| Formula | Space group | Method | Result |
|---|---|---|---|
| Zr2NbFe2 | Immm | GGA-PBEsol | density ρ 7.811 g/cm3; mean nearest-neighbour (NN) spacing 2.507 Å; lattice parameter a 3.715 Å; b-axis length 5.298 Å; c 8.362 Å; mean distance d_avg of the 3 nearest atoms from the Fe site 2.359 Å |
| Ti5Ir | No. 123 | r²SCAN | density ρ 7.300 g/cm3; mean nearest-neighbour (NN) spacing 2.752 Å; lattice parameter a 3.039 Å; c 10.63 Å; shortest Ir nearest-neighbor distance 2.676 Å |
| Hf4SnS9Se | No. 156 | HSE06+D3 | density ρ 5.737 g/cm3; mean nearest-neighbour (NN) spacing 2.546 Å; lattice parameter a 3.635 Å; c 30.37 Å; mean distance d_avg of the 6 nearest atoms from the Sn site 2.553 Å |
| V2P | No. 140 | r²SCAN | density ρ 5.919 g/cm3; mean nearest-neighbour (NN) spacing 2.408 Å; lattice parameter a 5.569 Å; c 4.807 Å; mean distance d_avg of the 10 nearest atoms from the P site 2.409 Å |